Simulation summary

AmCuRaS₃ in Cmcm, orthorhombic
functional: r²SCAN
nearest neighbours (Cu–S): 2.33 Å
nearest neighbours (Am–S): 2.74 Å
nearest neighbours (Ra–S): 3.27 Å